Task: estimate the TASK result for interstitial O atom in the vicinity of the a-ZrO2/a-Al2O3 interface (in amorphous Al2O3, 1.5 Å from interface 1, coordinated by 1 Al and 3 Zr in charge state +2 and by 3 Al and 1 Zr in charge state -2) (remark: one site in one model; one charge is only metastable; the glass itself may hold the carrier; the defect moves or rebonds away from this site; its depth differs with its charge; the same calculation in HSE06 missed its lab check).
Answer: E(+1/0) − EV, with EV of amorphous ZrO2 -0.53 eV